- MgO (Fm-3m), Rh on Mg's site, charge +1, atom: O with 1 Rh at 2.08 Å and 5 Mg at 2.12 to 2.15 Å, 2.1 Å from the defect: r2SCAN Bader charge of O (ground state) -1.47 e, change in the Bader charge of O (from the perfect crystal) 0.20 e
- chlorinated rutile TiO2(110), with 2.6 terminal Cl and 2.6 bridging Cl per nm², O atom (bonded to Ru, and to Ti of the surface; one of 2 alike) of intact adsorbed RuO4, 0.87 nm⁻² coverage: r2SCAN on r2SCAN+rVV10 geometries (remark: less sure, as electrons probably drifted into a level that the hole pulls down) Bader charge of O (with the core hole, counting its charge) -0.51 e, adsorbate's gain of Bader electrons with the core hole (which overstates the charge transfer) 0.57
- hafnium zirconium oxide (HfZrO4) (Pc), zirconium-site lanthanum paired with hafnium-site tantalum, polar orthorhombic phase, Hf and Zr in alternate (001) planes, charge 0, atom: O with 1 Ta at 1.93 Å, 1 Hf at 2.24 Å and 1 Zr at 2.28 Å, 1.9 Å from the defect: r2SCAN Bader charge of O (ground state) -1.26 e, change in the Bader charge of O (from the perfect crystal) 0.06 e
- OH-terminated α-cristobalite SiO2(101) bearing 4.9 single Si–OH groups per square nanometer, surface O atom (bonded to Si, and to Si of the adsorbate; level with the adsorbate-free surface's top heavy atom) beside the adsorbed product of the step O-SiH2(NEt2)* + O3 → O-SiH2(NEtCHMe-OOOH)* (earlier: SiH2(NEt2)2 binds at O-H and loses NEt2 as HNEt2), 0.61 nm⁻² coverage: r2SCAN on r2SCAN+rVV10 geometries (remark: the product may have lower forms) Bader charge of O (ground state) -1.64 e, Bader charge of O (with the core hole, counting its charge) -0.92 e
- clean Pt(111), O atom (in CO; bonded to C; one of 2 alike) of the adsorbed product of the step W(CO)5* → W(CO)4* + CO* (earlier: W(CO)6 dissociates at its bond to CO), 0.94 nm⁻² coverage: r2SCAN on r2SCAN+rVV10 geometries (remark: the program warned about the relaxation's electronic state; the product may have lower forms) Bader charge of O (ground state) -1.09 e, Bader charge of O (with the core hole, counting its charge) -0.71 e, adsorbate's gain of Bader electrons with the core hole (which overstates the charge transfer) 0.91
- α-Al2O3, aluminum-site germanium paired with aluminum-site lanthanum, charge +1, atom: O with 3 Al at 1.88 to 2.00 Å and 1 Ge at 1.89 Å, 1.9 Å from the defect: r2SCAN Bader charge of O (ground state) -1.55 e, change in the Bader charge of O (from the perfect crystal) 0.13 e
- baddeleyite (ZrO2), zirconium-site niobium paired with zirconium-site strontium, in the q = -1 charge state: r2SCAN Bader charge of O (one atom 0.7 Å from the defect's centre) -1.17 e, Bader charge of O (one atom 2.4 Å from the defect's centre) -1.32 e, Bader charge of O (one atom 2.5 Å from the defect's centre) -1.28 e, Bader charge of O (one atom 2.6 Å from the defect's centre) -1.29 e, Bader charge of Zr (one atom 2.8 Å from the defect's centre) 2.65 e, Bader charge of O (one atom 2.9 Å from the defect's centre, the lower in value of 2 sorts there) -1.34 e
- hydroxyl-covered wurtzite-type ZnO(0001) bearing 5.6 bridge-bonded OH groups per square nanometer, surface O atom (bonded to H and 2 Zn; accepting an H bond from O; 0.3 Å above the adsorbate-free surface's top heavy atom) beside reacted HCl (split into Cl (on Zn) and H (on O)), 0.92 nm⁻² coverage: r2SCAN on r2SCAN+rVV10 geometries (remark: the slab has an unscreened polarization field; other products may be lower) Bader charge of O (ground state) -1.28 e, Bader charge of O (with the core hole, counting its charge) -0.82 e